Computed values

Calculations on ZrPt2Zn in Fm-3m with optB88-vdW yield a DOS within ~0.2 eV of E_F of 0.517 states/eV per atom and a mean Fermi speed of 6.739 10⁵ m/s.